compound & space group & system & method & remark & result & experimental value \\
\hline
SSb$_2$SeTe & R3m & neutral antisite selenium on the sulfur sublattice, 35-atom supercell & PBE+D3(BJ) & - & average outward displacement of the defect's nearest neighbors 0.056 Å; maximum change in position of a host atom 0.058 Å & - \\
L10 NiFe & - & (110) slab, 10.5 Å film & PBEsol & - & average nearest-neighbor distance ⟨d$_{NN}$⟩ 2.444 Å; film thickness t from the outermost nuclear positions 8.713 Å; minimum nearest-neighbour distance 2.421 Å & - \\
fluorite-type Al$_2$Cu & #225 & - & r2SCAN & - & electronic density of states near the Fermi level (within about 0.4 eV) 0.269 states/eV per atom & - \\
SrI$_2$ & #62 & (100) slab, 18.9 Å film & PBE+D3 & - & electron affinity 2.43 eV & - \\
TiSSe & #186 & free-standing 2D crystal, 1 layer & PBE+D3(BJ) & - & cleaving energy 0.50 J m-2 & - \\
WSTe & #160 & free-standing 2D crystal, 2 layers & PBE+D3(BJ) & doubtful & electron affinity 5.49 eV & - \\
beta-Si$_3$N$_4$ & - & (0001) slab, 7.3 Å film & HSE06@PBE & - & electron affinity 3.27 eV & Si3N4 (amorphous): electron affinity = 2.1 eV \\
HfO2 & P42/nmc & (100) surface, 9.0 Å film & r2SCAN & - & electron affinity 1.58 eV & HfO2 (phase not stated): electron affinity = 2.7 eV \\
Fe$_2$CoNi & #63 & (001) slab, 8.2 Å film & PBEsol & doubtful: it includes the strain energy of another functional's geometry & surface formation energy 2.35 J m-2 & - \\
B27 TiSi & - & (100) slab, 12.9 Å film & WC & doubtful: it includes the strain energy of another functional's geometry & surface formation energy 2.68 J m-2 & - \\
CsSrICl$_2$ & #99 & - & PBE & doubtful: the cell and its end members may not have kept one structure & mixing energy relative to CsSrCl$_3$ and CsSrI$_3$ in the P1 structure -9.410 meV per atom & - \\
CoSi2 & - & (111) film, about 9 Å thick, with Ti for the outermost Si & PBEsol & - & work function Φ 2.88 eV & - \\